Computed values

Within r²SCAN+rVV10, wurtzite AlN with Ga on 12.5% of the cation sites and Y on 12.5% of the cation sites (stress-free, one quasi-random Al36Ga6Y6N48 cell) is found to have an effective coordination number of N of 3.7 and a mean N bond length of 1.923 Å.

Within r²SCAN on r²SCAN+rVV10 geometries, a surface Mo atom (bonded to O and 10 Mo, and to Cl of the adsorbate; 1.1 Å below the adsorbate-free surface's top heavy atom; one of 4 alike) beside reacted TiCl4 (split into Cl2Ti (on Mo and O) and 2 × Cl (on Mo)) on half-monolayer (2×1) phase of O in triply coordinated sites on Mo(110) (adsorbed at an areal density of 0.89/nm²) (remark: other products may be lower) is found to have a Bader effective charge of molybdenum in the ground state of 0.36 e, an atoms-in-molecules (AIM) charge on Mo with the core vacancy present and its charge counted of -0.09 e and a spread of the Mo 3d5/2 initial-state shifts across like atoms (highest minus lowest) of 0.14 eV.

LiSn (space group No. 10) (DFT-r2SCAN optimised structure, b_0 < a_0 < c_0) was studied in LAK + Boltzmann transport with a constant relaxation time (remark: the same calculation in r2SCAN missed its lab check on Hall coefficients for a constant mean free path; so anisotropic that a polycrystal's value can lie far from the mean), where its direction-averaged ordinary low-field Hall coefficient R_H at 295 K (negative for electrons) equals 0.812 ×10⁻¹⁰ m³/C.

Within r²SCAN on r²SCAN+rVV10 geometries, a surface Si atom (bonded to 4 Ni and Si, and to C of the adsorbate; level with the adsorbate-free surface's top heavy atom; one of 2 alike) beside reacted GaMe3 (split into CH3Ga (on Ni and Si) and 2 × CH3 (on Si)) on bare NiSi(010), in the setting Pnma, whose b is the shortest axis (coverage 0.89 per nm²) (remark: the thin slab distorts; the surface is metastable, as it has a lower form; other products may be lower) is found to have a Bader effective charge of silicon in the ground state of 1.05 e, an atoms-in-molecules (AIM) charge on Si with the core vacancy present and its charge counted of 0.10 e and a spread of the Si 2p3/2 initial-state shifts across like atoms (highest minus lowest) of 0.07 eV.